Computed values

Formula; Symmetry; System; Functional; Remark; Pair binding energy (negative = bound) [eV]
LaW8C9; R3m; distant pair; HISS; doubtful: it includes the strain energy of another functional's geometry; -1.333
Ba7LaBi2Se4; P1; distant pair; r2SCAN+SOC; doubtful: it includes the strain energy of another functional's geometry; -0.102
Cd9Al2Zn13O24; P3; far pair; PET-OMat-S (machine-learned potential); doubtful: the cells may differ in a second way, such as a distortion that only some of them made, so their differences needn't come from the stated change; 0.731
Ru2Zn11In; P1; short dopant–dopant distance; PET-OMAD-S (machine-learned potential); -; 0.012
Ge9S9AsSe8; -; sheet, middle pair; LDA; doubtful: it includes the strain energy of another functional's geometry; -0.652
Ir4ZnSn7; Immm; short dopant–dopant distance; r²SCAN; doubtful; 0.215
Hf2ZrTiAsS7; P1; distant pair; r2SCAN+D3(BJ); -; -0.497
TiSn3SAsSe6; Pm; middle pair; HISS; doubtful: it includes the strain energy of another functional's geometry; -0.677
Ta4GeS7; R3m; middle pair; HSE; doubtful: it includes the strain energy of another functional's geometry; 0.237
Na2H6N4C4O5F; Cm; middle pair; LDA; doubtful: it includes the strain energy of another functional's geometry; -0.771
Sc8S4AsSe7; C2; short dopant–dopant distance; LDA; doubtful: it includes the strain energy of another functional's geometry; -0.913
Ta7Nb7V7C12P2; R3; distant pair; r²SCAN; doubtful: the reference from which the result counts may be unsound; -0.674
WSi7GeC7; Cm; middle pair; HSE; doubtful: it includes the strain energy of another functional's geometry; -1.242
Rb4Sn2Te9I; Cm; middle pair; vdW-DF-cx; doubtful: it includes the strain energy of another functional's geometry; 0.267
BiSb11Te12; C2/m; distant pair; r2SCAN+D3(BJ); -; -0.003
K5SrNa2Ag4As4; P1; distant pair; MACE-MPA-0+D3(BJ) (machine-learned potential); -; 0.074
Nb11ReAl4; Cc; distant pair; PET-OMat-S (machine-learned potential); doubtful: the cell, or its vacuum, may be too small for this result; 0.057
Ca5LaAg4Ga2; Cmmm; short dopant–dopant distance; SevenNet-l3i5 (machine-learned potential); -; 0.024
CdGa6N2P5; C2; middle pair; GGA-PBEsol; doubtful: the reference from which the result counts may be unsound; -0.088
CdAg5Al10; Cm; far pair; HSE; doubtful: it includes the strain energy of another functional's geometry; -0.178
Ti5NbNi6Ag3; Cm; distant pair; LDA; doubtful: it includes the strain energy of another functional's geometry; 0.009
AlPt13Pd2; Amm2; short dopant–dopant distance; MACE-MPA-0 (machine-learned potential); -; 0.156
Ta7GeCo4; Immm; close pair; r2SCAN+SOC; -; -0.181
Ru4BeSn7; Imma; far pair; SevenNet-l3i5 (machine-learned potential); -; 0.600